DFT results

[r2SCAN] V₂Mo₄Al₃C₃ in C2/c: average QTAIM charge of V = 1.08 e, average QTAIM charge of Mo = 0.34 e, average QTAIM charge of Al = 0.37 e, average QTAIM charge of C = -1.54 e
[r2SCAN+rVV10] C₄H₆AuClN₂ in P-1: average QTAIM charge of Au = 0.34 e, average QTAIM charge of C = 0.54 e, average QTAIM charge of N = -1.31 e, average QTAIM charge of H = 0.11 e, average QTAIM charge of Cl = -0.55 e
[r2SCAN] Y₂Ni in Cmc2₁: average QTAIM charge of Y = 1.13 e, average QTAIM charge of Ni = -2.26 e
[r2SCAN] antiperovskite Nd3InN in Pm-3m: average QTAIM charge of Nd = 1.30 e, average QTAIM charge of In = -1.98 e, average QTAIM charge of N = -1.92 e
[r2SCAN] HfIr₄Sn₆ in I-42m: average QTAIM charge of Hf = 1.66 e, average QTAIM charge of Ir = -1.29 e, average QTAIM charge of Sn = 0.58 e
[r2SCAN+rVV10] C₁₅H₁₀O₃ in Cc: average QTAIM charge of C = 0.16 e, average QTAIM charge of H = 0.13 e, average QTAIM charge of O = -1.22 e
[r2SCAN] PdSnAs₂ in C2/m: average QTAIM charge of Pd = -0.46 e, average QTAIM charge of Sn = 0.71 e, average QTAIM charge of As = -0.13 e
[r2SCAN] YCo₄Si₆ in I-42m: average QTAIM charge of Y = 1.71 e, average QTAIM charge of Co = -0.81 e, average QTAIM charge of Si = 0.25 e